Simulation summary

Bi2Te3-type In2Te3 (space group R-3m), Ta substituting for In, 7.14% Ta / r²SCAN+rVV10 / electronic DOS in a window of about ±0.4 eV centered on the Fermi energy 0.220 states/eV per atom